DFT results

Within r²SCAN, non-crystalline iron-cobalt-nickel-phosphorus (55 at.% Fe, 23 at.% Co, 11 at.% Ni and 11 at.% P) (remark: a learned potential made the glass) is found to have a density of 7.743 g/cm³, a mean coordination of 12.5, a mean bond length of 2.549 Å and a formation energy of -0.0449 eV/atom.